Simulation summary

Within r²SCAN+rVV10, TlMoCl4 [P-1] is found to have a density of 5.03 g/cc and a cohesive energy of 3.53 eV per atom.